Relaxed structures from a DFT study of N on O's site near the interface of amorphous Al2O3 on amorphous InGa3Zn2O8

They can include metastable forms and reference structures, such as a clean host or a free molecule. Learned potentials proposed many of the starting structures, and made any amorphous part.

A periodic cell (Al52Ga30In10NO157Zn20, charge +3), relaxed in r2SCAN:
270
Lattice="11 0 0 0 11 0 0 0 25.3497" pbc="T T T"
O 7.845 9.394 0.214
Ga 8.338 3.893 0.271
O 0.269 9.923 0.271
In 2.51 3.919 0.453
Zn 7.47 0.32 0.668
Zn 3.618 0.709 0.708
O 5.606 7.196 0.711
Ga 9.57 9.119 0.909
Ga 5.532 5.232 0.97
Ga 3.443 7.353 0.987
O 8.957 5.461 1.133
O 5.796 3.201 1.222
O 3.679 5.485 1.163
O 1.519 7.749 1.186
In 10.989 6.211 1.254
O 9.021 2.818 1.615
O 2.99 2.311 1.702
Zn 10.955 2.886 1.688
O 0.384 1.006 1.762
O 3.291 10.142 1.756
Zn 1.449 9.717 1.871
O 8.967 10.568 2.135
O 6.249 0.366 2.209
O 0.811 4.47 2.317
O 9.843 7.806 2.292
Ga 6.032 2.115 2.648
Zn 8.286 6.416 2.728
O 6.003 5.506 2.806
O 3.939 7.834 2.762
Ga 10.273 0.417 3.121
O 7.251 8.008 3.091
Zn 8.723 3.696 3.259
Ga 5.62 7.286 3.311
Ga 2.797 2.025 3.474
O 0.352 9.849 3.549
Ga 3.876 9.895 3.457
In 7.292 10.019 3.462
O 0.916 6.717 3.828
O 7.296 2.507 3.924
O 4.624 2.562 3.889
Zn 4.767 4.596 3.927
Ga 10.689 8.085 3.912
Ga 1.234 4.818 4.077
O 2.918 0.38 4.203
O 10.01 1.863 4.287
O 8.719 5.266 4.281
Zn 2.768 7.133 4.253
O 5.431 9.775 4.432
O 1.734 2.945 4.632
O 3.08 5.22 4.689
O 2.944 8.893 4.995
Zn 1.564 10.297 5.011
O 8.605 10.719 4.972
O 5.18 7.196 5.147
Ga 8.287 1.567 5.185
Ga 5.354 2.443 5.612
O 10.099 8.108 5.613
O 5.843 4.223 5.689
O 0.485 4.726 5.826
Zn 10.742 2.888 5.862
Ga 4.593 8.819 5.933
O 6.602 1.203 6.101
In 7.815 4.968 6.159
Zn 4.834 5.877 6.441
O 8.762 2.865 6.513
In 2.411 4.005 6.541
Zn 10.754 6.412 6.572
In 9.124 9.631 6.704
O 3.886 2.332 6.811
O 0.902 10.48 6.755
O 4.452 10.442 6.974
Zn 2.181 0.869 7.209
O 1.434 7.094 7.342
O 7.109 9.248 7.267
Ga 6.23 10.841 7.287
O 9.199 5.748 7.434
O 1.027 2.499 7.503
Ga 0.999 8.826 7.638
O 6.371 5.957 7.66
O 4.314 8.023 7.731
O 3.67 5.102 7.795
O 9.07 0.308 8.15
O 10.235 8.744 8.257
In 8.062 2.193 8.462
Ga 4.462 1.947 8.564
Zn 2.925 6.792 8.63
O 6.123 1.141 8.683
In 6.246 7.815 8.745
Ga 3.915 9.737 8.68
O 3.184 0.702 8.932
Ga 5.507 4.836 8.981
O 2.147 9.3 8.981
Ga 0.408 2.678 9.238
O 7.157 3.945 9.207
Zn 8.769 5.13 9.177
O 9.694 3.212 9.605
O 4.492 3.337 9.732
Ga 9.585 7.87 9.705
O 5.472 9.629 9.694
O 7.87 7.262 9.885
Ga 9.597 10.983 9.91
O 1.521 3.951 10.031
O 4.978 6.333 9.966
Zn 1.808 10.882 10.097
O 0.238 1 10.19
O 10.128 6.207 10.253
Zn 6.253 0.194 10.547
O 8.133 1.012 10.558
O 2.303 7.008 10.618
O 9.889 9.374 10.78
Ga 3.084 3.404 10.916
In 0.862 5.628 11.071
O 2.877 9.99 11.39
In 9.024 2.623 11.599
O 2.443 1.896 11.699
Zn 7.98 6.404 11.692
Ga 4.541 6.468 11.739
Ga 2.299 8.386 11.89
O 5.297 1.004 12.045
O 3.564 4.79 12.066
O 8.421 4.537 12.235
Ga 0.755 1.224 12.422
O 6.202 6.905 12.444
Zn 3.53 0.407 12.494
O 10.086 0.28 12.579
O 10.924 2.885 12.624
Ga 9.976 9.25 12.694
O 3.645 7.616 12.928
O 8.604 7.931 12.857
O 0.681 8.332 12.911
O 0.323 5.625 13.095
Ga 6.193 1.804 13.37
O 8.046 1.926 13.469
O 1.832 0.263 13.575
O 6.116 3.635 13.632
Ga 6.895 8.266 13.559
Zn 4.311 4.202 13.687
Al 7.816 4.206 13.847
Al 10.928 4.118 13.861
O 6.878 10.138 13.857
Al 0.612 7.035 14.133
Ga 8.886 0.371 14.2
O 9.672 9.736 14.509
O 9.418 3.952 14.76
O 7.513 5.681 14.815
Al 3.753 7.575 14.76
O 4.266 5.745 14.942
O 2.091 6.762 14.991
O 10.592 1.149 15.084
O 5.515 1.369 15.099
O 5.849 7.69 15.097
O 3.367 9.371 15.068
Al 1.974 10.515 15.14
O 1.108 4.103 15.213
O 3.406 3.379 15.401
O 10.386 7.158 15.38
Al 6.405 10.85 15.4
Al 2.628 5.169 15.642
Al 5.895 5.886 15.652
Al 8.794 6.476 15.813
N 10.83 2.079 15.854
O 8.005 0.362 15.958
Al 1.802 2.579 15.966
Al 10.034 8.899 16.034
O 2.391 0.958 16.085
O 0.716 9.66 16.083
Al 4.876 2.684 16.185
O 8.345 8.162 16.218
Al 9.554 3.506 16.53
O 5.821 4.172 16.453
O 5.722 9.775 16.556
Al 4.054 9.339 16.742
Al 6.668 8.247 16.809
O 3.978 7.602 16.869
O 8.94 5.154 17.015
O 7.987 2.834 17.083
O 6.669 6.388 17.245
O 2.518 5.295 17.406
Al 7.239 4.456 17.478
Al 7.965 1.142 17.554
O 4.407 1.96 17.686
O 2.938 10.184 17.681
O 1.682 2.671 17.789
Al 1.204 9.634 17.823
Al 2.797 0.995 17.981
Al 2.881 6.937 18.078
O 10.285 9.13 18.142
O 10.386 3.45 18.156
O 1.451 7.941 18.225
O 6.57 0.553 18.394
O 9.486 0.836 18.421
Al 1.32 4.383 18.433
O 6.934 8.545 18.535
O 1.007 0.283 18.58
Al 0.013 1.835 18.639
O 0.178 5.72 18.571
Al 9.516 5.086 18.999
Al 7.316 6.857 19.029
Al 10.827 7.439 18.993
O 9.07 6.876 19.113
O 7.572 4.795 19.167
Al 5.229 1.541 19.267
Al 9.561 10.284 19.364
O 4.712 9.344 19.572
Al 6.432 9.982 19.573
O 3.445 0.961 19.703
O 3.536 6.736 19.681
O 2.006 4.278 20.097
O 6.068 2.868 20.19
O 6.016 6.428 20.15
O 0.586 1.95 20.293
O 8.088 10.231 20.253
Al 1.116 0.183 20.513
Al 6.203 4.668 20.598
Al 4.952 7.841 20.565
O 2.183 9.747 20.589
O 5.71 0.424 20.662
O 9.902 4.702 20.686
O 0.259 7.484 20.705
Al 3.877 10.476 20.696
O 10.564 10.366 20.774
Al 3.058 5.535 20.861
Al 1.443 3.059 21.299
O 6.373 8.748 21.338
O 4.454 4.596 21.414
Al 6.679 1.717 21.581
Al 0.148 5.823 21.598
Al 1.797 8.178 21.552
O 3.691 8.177 21.843
O 1.903 6.285 21.95
Al 7.717 9.671 21.911
O 8.358 2.384 21.951
Al 8.941 4.227 22.126
O 7.274 4.895 22.061
O 1.111 0.44 22.294
O 2.797 2.455 22.288
O 0.545 4.031 22.417
O 3.977 10.909 22.514
Al 10.711 10.232 22.615
Al 4.23 3.404 22.709
O 9.188 9.093 22.728
O 7.12 0.162 22.803
O 9.845 5.989 22.818
O 5.715 2.474 22.884
O 0.9 8.864 23.036
Al 2.58 0.832 23.084
O 5.076 6.393 23.402
Al 6.65 5.779 23.468
Al 9.324 7.489 23.548
Al 4.274 7.904 23.468
Al 5.456 10.816 23.531
Al 8.737 1.709 23.565
O 10.07 0.565 23.9
O 9.342 3.604 23.925
O 7.646 7.146 24.012
Al 0.109 3.993 24.089
O 5.489 9.124 24.061
O 4.11 3.497 24.465
O 2.958 8.041 24.625
O 2.177 0.56 24.735
Al 5.761 2.599 24.792
O 6.709 4.605 24.846
Al 1.125 8.412 24.782
O 5.205 0.851 24.938
O 7.583 1.968 24.9
O 0.963 5.207 25.006
O 10.341 7.724 24.98
O 0.612 2.63 25.091
Al 6.647 8.209 25.059
Al 0.472 0.777 25.25

A periodic cell (Al52Ga30In10NO157Zn20, charge +2, net moment 1 μB), relaxed in r2SCAN:
270
Lattice="11 0 0 0 11 0 0 0 25.3497" pbc="T T T"
O 7.862 9.389 0.203
Ga 8.331 3.907 0.271
O 0.268 9.912 0.271
In 2.497 3.926 0.473
Zn 7.541 0.329 0.67
Zn 3.603 0.681 0.709
O 5.58 7.206 0.669
Ga 9.578 9.102 0.916
Ga 5.528 5.256 0.967
Ga 3.44 7.369 1.007
O 8.956 5.477 1.112
O 5.812 3.22 1.223
O 3.674 5.493 1.172
In 10.991 6.203 1.242
O 1.514 7.742 1.188
O 8.999 2.833 1.627
O 3.003 2.298 1.68
Zn 10.936 2.87 1.722
O 3.298 10.078 1.71
O 0.365 0.99 1.781
Zn 1.439 9.717 1.894
O 8.98 10.565 2.114
O 6.27 0.364 2.168
O 0.826 4.467 2.29
O 9.858 7.799 2.3
Ga 6.044 2.103 2.625
Zn 8.292 6.405 2.735
O 6.018 5.536 2.791
O 3.944 7.821 2.786
O 7.257 8.011 3.061
Ga 10.272 0.375 3.166
Zn 8.708 3.67 3.297
Ga 5.632 7.303 3.36
Ga 3.865 9.851 3.433
In 7.288 10.024 3.444
Ga 2.835 2.014 3.457
O 0.375 9.834 3.587
O 0.946 6.717 3.829
O 7.282 2.463 3.949
O 4.653 2.556 3.865
Zn 4.787 4.591 3.894
Ga 10.707 8.073 3.93
O 2.89 0.34 4.109
Ga 1.275 4.819 4.052
O 10.01 1.879 4.271
O 8.732 5.26 4.282
Zn 2.782 7.14 4.308
O 5.429 9.757 4.392
O 1.757 2.953 4.564
O 3.114 5.22 4.667
O 8.676 10.695 4.894
O 2.953 8.907 5.029
Zn 1.616 10.353 5.093
Ga 8.321 1.533 5.21
O 5.191 7.219 5.181
Ga 5.495 2.463 5.559
O 5.906 4.274 5.614
O 10.041 8.004 5.607
Zn 10.722 2.924 5.834
O 0.525 4.714 5.793
Ga 4.613 8.847 5.967
O 6.661 1.155 6.104
In 7.821 5.006 6.178
Zn 4.807 5.86 6.423
O 8.766 2.881 6.503
In 2.466 3.887 6.487
Zn 10.758 6.34 6.559
O 4.051 2.435 6.731
In 9.127 9.575 6.654
O 0.604 10.309 6.673
O 4.519 10.444 6.992
O 7.092 9.174 7.198
Ga 6.3 10.816 7.347
O 0.995 2.495 7.408
O 1.368 7.043 7.426
O 9.198 5.759 7.466
Zn 1.537 0.614 7.713
O 6.336 5.975 7.656
Ga 0.903 8.745 7.712
O 3.646 5.081 7.758
O 4.226 8.027 7.77
O 8.896 0.254 8.027
Ga 4.426 1.913 8.446
O 10.151 8.815 8.387
In 8.041 2.201 8.46
O 6.112 1.157 8.678
Zn 2.867 6.688 8.699
In 6.189 7.821 8.736
Ga 3.862 9.765 8.668
O 3.124 0.741 8.91
Ga 5.468 4.817 8.943
O 2.048 9.468 8.917
Ga 0.412 2.746 9.154
O 7.146 3.97 9.155
Zn 8.768 5.125 9.205
O 9.705 3.243 9.539
O 0.28 0.878 9.612
O 5.47 9.672 9.647
O 4.505 3.292 9.665
Ga 9.621 10.924 9.74
Ga 9.545 7.849 9.798
O 1.581 3.953 9.918
O 4.883 6.307 9.947
O 7.807 7.303 9.92
Zn 1.853 0.019 10.334
O 10.07 6.19 10.367
Zn 6.314 0.226 10.511
O 8.224 1.005 10.466
O 2.086 6.867 10.651
Ga 3.108 3.381 10.838
O 9.824 9.409 10.885
In 0.702 5.36 11.289
O 2.918 9.846 11.338
O 2.52 1.831 11.644
In 9.215 2.61 11.555
Zn 7.902 6.323 11.65
Ga 4.487 6.405 11.732
Ga 2.192 8.283 11.844
O 5.337 0.972 12.038
O 3.586 4.711 12.059
O 8.386 4.496 12.154
O 0.139 3.365 12.298
O 10.418 0.813 12.366
O 6.14 6.844 12.443
Zn 3.647 0.216 12.488
Ga 9.906 8.983 12.7
Ga 1.059 1.593 12.809
O 3.583 7.578 12.892
O 8.545 7.774 12.923
O 0.647 8.268 12.985
Ga 6.27 1.795 13.329
O 8.1 1.823 13.286
O 0.345 5.604 13.353
Ga 6.829 8.215 13.545
O 2.014 0.135 13.559
O 6.175 3.619 13.659
Zn 4.337 4.159 13.694
Al 7.857 4.266 13.792
O 6.758 10.037 13.834
Ga 9.495 0.72 13.946
Al 0.065 3.972 14.059
Al 0.657 7.021 14.293
O 9.683 9.906 14.306
O 0.574 2.233 14.538
O 9.377 3.802 14.736
Al 3.798 7.617 14.69
O 7.531 5.727 14.783
O 4.256 5.772 14.899
O 5.681 1.388 15.125
O 5.793 7.694 15.09
O 3.437 9.365 15.13
O 2.158 6.912 15.158
Al 2.056 10.53 15.18
O 3.45 3.354 15.335
Al 6.516 10.838 15.333
O 10.342 7.251 15.444
O 1.155 4.354 15.525
Al 5.893 5.904 15.604
Al 2.678 5.263 15.724
N 9.164 1.29 15.752
Al 1.798 2.624 15.807
Al 8.737 6.525 15.892
Al 9.986 8.999 15.886
O 0.661 9.747 16.046
O 2.406 0.996 16.112
O 8.137 0.453 16.213
Al 4.912 2.686 16.183
O 8.293 8.289 16.157
O 5.749 4.255 16.442
Al 9.259 3.304 16.473
O 5.809 9.856 16.56
Al 6.615 8.264 16.845
Al 4.133 9.393 16.787
O 8.855 5.056 16.953
O 4.229 7.685 17.074
O 7.675 2.817 17.24
O 6.749 6.421 17.196
Al 7.135 4.513 17.508
O 2.774 5.349 17.498
O 4.399 1.99 17.702
O 1.589 2.698 17.715
O 2.917 10.187 17.66
Al 1.17 9.624 17.802
Al 2.76 1.016 17.949
Al 7.882 1.219 17.898
O 10.135 3.271 18.032
Al 3.016 7.015 18.139
O 1.498 7.909 18.148
O 10.329 9.115 18.198
Al 1.527 4.41 18.373
O 6.475 0.486 18.502
O 0.229 5.591 18.464
O 0.985 0.289 18.558
O 9.431 0.801 18.59
Al 10.973 1.828 18.61
O 6.956 8.538 18.575
Al 9.554 4.976 18.872
Al 10.881 7.362 18.895
Al 7.359 6.844 19.042
O 9.127 6.803 18.957
O 7.528 4.836 19.18
Al 5.161 1.536 19.315
Al 9.559 10.212 19.422
O 4.697 9.341 19.612
O 3.403 0.956 19.702
Al 6.412 9.949 19.655
O 3.531 6.782 19.783
O 2.056 4.272 20.092
O 6.064 2.861 20.197
O 6.027 6.455 20.164
O 0.581 1.963 20.259
O 8.077 10.209 20.309
Al 1.1 0.19 20.496
Al 6.204 4.679 20.601
O 9.897 4.687 20.612
O 0.292 7.429 20.62
Al 4.943 7.841 20.619
O 2.158 9.743 20.578
O 5.658 0.434 20.739
Al 3.846 10.47 20.726
O 10.568 10.348 20.812
Al 3.06 5.536 20.907
Al 1.437 3.056 21.277
O 4.465 4.596 21.426
O 6.357 8.768 21.379
Al 0.137 5.81 21.549
Al 1.789 8.172 21.541
Al 6.664 1.724 21.604
O 8.354 2.383 21.944
O 3.669 8.223 21.88
O 1.883 6.273 21.975
Al 7.709 9.678 21.97
Al 8.955 4.232 22.089
O 7.282 4.895 22.055
O 1.103 0.466 22.282
O 2.785 2.478 22.297
O 0.502 4.013 22.387
O 3.941 10.915 22.542
Al 10.716 10.24 22.632
Al 4.225 3.413 22.725
O 7.117 0.176 22.837
O 9.825 5.999 22.753
O 9.189 9.094 22.752
O 5.712 2.492 22.9
O 0.891 8.856 23.028
Al 2.558 0.854 23.097
O 5.086 6.423 23.341
Al 6.651 5.786 23.456
Al 9.328 7.479 23.544
Al 4.272 7.925 23.49
Al 5.436 10.837 23.54
Al 8.736 1.726 23.566
O 10.063 0.571 23.909
O 9.336 3.615 23.914
O 7.647 7.149 24.006
Al 0.108 3.974 24.079
O 5.49 9.146 24.071
O 4.103 3.523 24.475
O 2.954 8.04 24.635
O 2.151 0.562 24.74
Al 5.752 2.612 24.805
O 6.7 4.622 24.839
Al 1.127 8.407 24.782
O 5.176 0.878 24.935
O 7.583 1.979 24.902
O 0.96 5.199 24.979
O 10.35 7.705 24.971
O 0.588 2.624 25.106
Al 6.651 8.219 25.056
Al 0.455 0.774 25.275

A periodic cell (Al52Ga30In10NO157Zn20, charge +1), relaxed in r2SCAN:
270
Lattice="11 0 0 0 11 0 0 0 25.3497" pbc="T T T"
Ga 8.365 3.916 0.24
O 7.875 9.399 0.222
O 0.286 9.921 0.286
In 2.515 3.914 0.452
Zn 7.579 0.352 0.729
Zn 3.619 0.682 0.697
O 5.602 7.204 0.709
Ga 9.589 9.105 0.932
Ga 5.543 5.247 0.969
Ga 3.439 7.354 1.012
O 5.805 3.208 1.217
O 3.686 5.48 1.167
O 8.953 5.473 1.158
O 1.517 7.741 1.201
In 10.987 6.204 1.263
O 8.977 2.827 1.619
O 3.001 2.296 1.678
Zn 10.92 2.876 1.706
O 3.299 10.097 1.723
O 0.364 0.998 1.776
Zn 1.444 9.718 1.907
O 8.982 10.568 2.14
O 6.27 0.363 2.183
O 0.795 4.465 2.318
O 9.857 7.807 2.323
Ga 6.032 2.105 2.628
O 6.005 5.521 2.805
Zn 8.295 6.41 2.765
O 3.928 7.819 2.79
O 7.251 8.006 3.091
Ga 10.284 0.387 3.167
Zn 8.685 3.68 3.284
Ga 5.618 7.295 3.349
Ga 3.849 9.858 3.448
Ga 2.817 2.014 3.457
In 7.281 10.019 3.469
O 0.37 9.836 3.597
O 4.638 2.551 3.865
Zn 4.761 4.588 3.901
O 0.932 6.719 3.857
O 7.269 2.465 3.954
Ga 10.697 8.079 3.956
O 2.862 0.343 4.123
Ga 1.257 4.814 4.073
O 9.993 1.869 4.282
O 8.716 5.248 4.308
Zn 2.773 7.141 4.322
O 5.415 9.761 4.394
O 1.744 2.95 4.574
O 3.095 5.219 4.681
O 8.648 10.69 4.932
O 2.943 8.914 5.037
Zn 1.597 10.35 5.118
Ga 8.297 1.53 5.219
O 5.165 7.219 5.175
Ga 5.474 2.459 5.564
O 5.886 4.27 5.623
O 10.009 7.996 5.624
Zn 10.692 2.909 5.848
O 0.502 4.698 5.814
Ga 4.614 8.849 5.971
O 6.637 1.154 6.117
In 7.795 4.995 6.202
Zn 4.783 5.858 6.417
O 8.742 2.867 6.519
In 2.428 3.869 6.518
Zn 10.722 6.326 6.57
O 4.027 2.439 6.728
In 9.096 9.567 6.686
O 0.523 10.296 6.663
O 4.519 10.443 6.985
O 7.057 9.158 7.191
O 0.941 2.45 7.416
O 1.336 7.041 7.412
Ga 6.296 10.813 7.378
O 9.172 5.742 7.493
Zn 1.497 0.577 7.717
O 6.299 5.995 7.663
Ga 0.844 8.73 7.716
O 3.621 5.088 7.754
O 4.192 8.034 7.782
O 8.798 0.236 8.098
Ga 4.409 1.913 8.44
O 10.109 8.804 8.426
In 8.003 2.219 8.491
O 6.093 1.166 8.696
Zn 2.842 6.7 8.691
Ga 3.833 9.779 8.657
In 6.152 7.824 8.759
O 3.111 0.729 8.866
Ga 5.416 4.825 8.943
O 1.999 9.524 8.857
O 7.096 3.99 9.131
Ga 0.342 2.725 9.168
Zn 8.734 5.119 9.236
O 9.638 3.233 9.556
O 5.45 9.693 9.624
O 0.201 0.878 9.682
O 4.466 3.289 9.657
O 1.551 3.963 9.806
Ga 9.544 10.954 9.803
Ga 9.492 7.901 9.874
O 4.837 6.294 9.973
O 7.75 7.388 9.985
Zn 1.844 0.023 10.314
O 9.965 6.215 10.437
Zn 6.272 0.223 10.535
O 8.169 1.027 10.577
O 1.985 6.931 10.565
Ga 3.028 3.347 10.785
O 9.797 9.469 10.956
In 0.691 5.383 11.189
O 2.925 9.796 11.284
O 2.401 1.73 11.44
In 9.177 2.624 11.659
Zn 7.93 6.345 11.699
Ga 4.481 6.315 11.776
Ga 2.164 8.264 11.836
O 5.241 0.962 12.015
O 3.447 4.69 12.012
O 0.055 3.502 12.145
O 8.225 4.469 12.148
O 6.128 6.816 12.449
Zn 3.572 0.166 12.47
O 10.249 1.047 12.718
Ga 1.031 1.606 12.742
Ga 9.875 9.106 12.799
O 3.522 7.492 12.896
O 8.527 7.831 12.973
O 0.639 8.353 13.001
O 0.561 5.697 13.295
Ga 6.077 1.788 13.361
O 1.898 0.092 13.491
Ga 6.765 8.241 13.502
O 7.911 2.171 13.581
O 5.766 3.621 13.552
Zn 3.843 4.003 13.744
Al 7.495 4.055 13.657
O 6.591 10.04 13.752
O 1.71 2.847 13.924
Al 0.399 4.073 13.902
Al 0.709 7.1 14.296
Ga 9.361 0.916 14.448
O 9.687 10.024 14.388
O 9.875 3.502 14.732
Al 3.773 7.546 14.706
O 7.553 5.483 14.752
O 4.211 5.723 14.942
O 5.522 1.345 15.116
O 5.798 7.601 15.057
O 3.395 9.336 15.069
Al 2.006 10.51 15.123
O 2.145 6.909 15.249
Al 6.492 10.827 15.298
O 10.331 7.294 15.355
N 10.483 2.175 15.478
O 3.391 3.459 15.621
Al 5.885 5.782 15.563
O 1.044 4.406 15.707
Al 8.744 6.525 15.741
Al 1.677 2.633 15.767
O 8.074 0.376 15.895
Al 2.648 5.248 15.87
Al 9.948 9.023 15.908
O 0.668 9.71 16.034
O 2.278 0.994 16.054
O 8.26 8.245 16.078
Al 4.875 2.683 16.19
O 5.867 4.141 16.437
O 5.767 9.808 16.5
Al 9.71 3.518 16.573
Al 4.099 9.381 16.717
Al 6.576 8.212 16.751
O 9.032 5.161 16.871
O 8.068 2.857 17.038
O 6.783 6.362 17.123
O 4.2 7.684 17.068
Al 7.336 4.462 17.381
Al 8.02 1.17 17.489
O 2.718 5.371 17.624
O 2.942 10.222 17.62
O 4.406 1.94 17.679
O 1.613 2.651 17.763
Al 1.19 9.651 17.77
Al 2.761 1.044 17.925
O 10.305 9.136 18.14
Al 3.003 7.042 18.186
O 1.511 7.978 18.213
O 6.614 0.584 18.349
O 10.34 3.457 18.254
O 9.492 0.829 18.427
Al 1.396 4.4 18.399
O 6.936 8.531 18.471
O 1.011 0.269 18.591
Al 0.037 1.849 18.622
O 0.227 5.716 18.564
Al 10.878 7.442 18.949
Al 9.572 5.072 19.011
Al 7.361 6.848 18.952
O 7.62 4.819 19.091
O 9.115 6.872 19.058
Al 5.23 1.552 19.237
Al 6.472 10.043 19.429
Al 9.579 10.276 19.353
O 4.801 9.366 19.642
O 3.476 0.95 19.685
O 3.557 6.831 19.822
O 6.072 2.92 20.135
O 2.018 4.283 20.111
O 6.052 6.449 20.086
O 8.082 10.125 20.221
O 0.6 1.94 20.296
Al 1.119 0.179 20.502
O 5.802 0.47 20.643
Al 6.232 4.711 20.554
Al 5.01 7.855 20.648
O 2.201 9.752 20.589
O 9.903 4.721 20.713
O 0.312 7.488 20.671
Al 3.882 10.48 20.699
O 10.556 10.375 20.782
Al 3.062 5.537 20.886
Al 1.433 3.068 21.297
O 4.48 4.611 21.409
Al 6.674 1.821 21.504
O 6.384 8.635 21.542
Al 0.16 5.851 21.593
Al 1.837 8.178 21.554
O 3.705 8.251 21.899
Al 7.731 9.614 21.894
O 8.355 2.373 21.975
O 7.284 4.907 22.042
O 1.916 6.288 21.983
Al 8.96 4.234 22.169
O 1.132 0.424 22.291
O 2.8 2.469 22.284
O 0.541 4.03 22.43
O 4.019 10.951 22.5
Al 10.736 10.212 22.61
Al 4.239 3.414 22.697
O 9.208 9.085 22.722
O 7.21 0.14 22.845
O 9.869 6.06 22.791
O 5.727 2.479 22.859
O 0.917 8.853 23.044
Al 2.596 0.843 23.078
O 5.088 6.415 23.391
Al 8.555 1.403 23.478
Al 6.661 5.793 23.459
Al 4.296 7.933 23.504
Al 5.482 10.831 23.539
Al 9.33 7.504 23.567
O 10.05 0.508 23.881
O 9.335 3.772 23.951
O 7.658 7.143 24.047
Al 0.099 3.993 24.101
O 5.485 9.162 24.13
O 4.12 3.515 24.451
O 2.967 8.038 24.649
O 2.17 0.572 24.725
Al 5.773 2.619 24.789
O 6.701 4.604 24.834
Al 1.138 8.409 24.795
O 5.185 0.888 24.913
O 7.596 1.941 24.878
O 0.978 5.197 25.016
O 10.35 7.727 25
O 0.573 2.618 25.102
Al 6.661 8.223 25.082
Al 0.462 0.773 25.255
